* ThPtGe (No. 194), spin polarization neglected: r2SCAN+rVV10 energy of formation -1.18 eV per atom